{"formula": "HgCd2Mg2SeTe4", "sg": "#5", "xc": "PBEsol+D3", "excess enthalpy over a mechanical mixture of I-4 Cd4HgSeTe4 and I-4 Mg4HgSeTe4 [meV atom⁻¹]": 1.326}